DFT results

formula	space group	system	functional	remark	net spin moment [μ_B/atom]
Mn2 O6 Ti1 Zn1	R3	-1.5% biaxial strain in the (0001) plane	r2SCAN+rVV10	-	0.20
Mo1 Te6 V2	P-1	-	hybrid DFT (HSE06)	doubtful	0.16
GdPt3Ge	P4mm	-	PBEsol+U	-	1.43
Fe2 Ge1 Ti1	Fm-3m	on the lattice of HfFe2Ge	r2SCAN+SOC	doubtful: the run may have ended in a false, metastable or unconverged electronic or spin state	0.80